Calculated properties

Compound, Symmetry, Case, Functional, Electron affinity [eV], experimental value
Na2Bi2S3Te, Cm, "(010) surface, 10.4 Å film", DFT (PBE), 3.78, -
(11-20) CdHgTe2 surface, P3m1, t_film = 11.5 Å, SCAN, 4.25, -
(11-20) InGaAlSb3 surface, P3m1, t_film = 6.7 Å, DFT (PBE), 4.51, -
(110) β-SiC surface, -, "slab thickness 6.2 Å, H-passivated", DFT (PBEsol), 2.62, -
(110) anatase-type SnO2 surface, -, t_film = 7.1 Å, HSE06@PBE, 4.98, SnO2 (P42/mnm): electron affinity 5 eV
(0001) Sr3AlN3 surface, P63/m, t_film = 8.0 Å, DFT (PBEsol), 2.81, -
GaS, R-3m, "two-dimensional structure, 1L nanosheet", DFT-LDA, 4.14, -
(11-20) Cs2PdC2 surface, P-3m1, t_film = 11.5 Å, DFT (PBE), 1.16, -
GaN, -, sheet, r2SCAN meta-GGA, 2.78, -
K2PtC2, P-3m1, "(11-20) surface, 7.8 Å film", HSE06@PBE, 2.20, -
(100) Cd3SeTe2 surface, I-4m2, t_film = 9.0 Å, DFT (PBEsol), 4.06, -
(11-20) MgHgSe2 surface, R3m, t_film = 6.4 Å, r²SCAN+D3(BJ), 4.10, -
(100) BaAl2Te4 surface, I422, t_film = 16.9 Å, rev-vdW-DF2, 3.79, -
(110) zinc-blende SiGe surface, -, "slab thickness 11.7 Å, H-passivated", HSE06@PBE, 3.20, -
TiSnO4, -, "(010) thin film, film thickness ca. 10 Å, Miller indices {110} referred to the underlying tetragonal lattice", DFT (PBE), 5.62, -
(0001) A-type Sc2O3 surface, -, t_film = 5.5 Å, r2SCAN meta-GGA, 2.95, -